Calculations on gaseous SeMe(NHMe)⁻ (doublet, in loosely held pieces, anion of: methyl(methylamido)selenium) with ωB97X-D3(BJ) (remark: the ion is at best metastable) yield a smallest Se–C separation of 1.970 Å and an internuclear separation R(Se–N) of 3.548 Å.